Calculated properties

At the r2SCAN on a learned potential's paths level, migration of the O vacancy in polar orthorhombic HfO₂ (space group Pca2₁) (ion charge: -2, path: the easiest that leads in all three directions) shows a migration energy for three-dimensional diffusion of 0.90 eV.
According to r2SCAN on a learned potential's paths, Y migration by the vacancy mechanism in tetragonal YC2 (space group I4/mmm) (path: the easiest that leads in all three directions) has a migration energy for three-dimensional diffusion of 3.96 eV.
At the r2SCAN+U on a learned potential's paths level, migration of the F vacancy in rhombohedral F₆NiPd (space group R3̄) (ion charge: -1, path: the easiest that leads in all three directions) shows a migration energy for three-dimensional diffusion of 1.37 eV.
At the r2SCAN on a learned potential's paths level, migration of the O vacancy in orthorhombic LaO₃Y (space group Ibca) (ion charge: -2, path: the easiest that leads in all three directions) shows a migration energy for three-dimensional diffusion of 0.87 eV.
According to r2SCAN on a learned potential's paths, Al diffusing interstitially in trigonal Al₂Si₂Y (space group P3̄m1) (path: the easiest that leads in all three directions) has a migration energy for three-dimensional diffusion of 3.23 eV.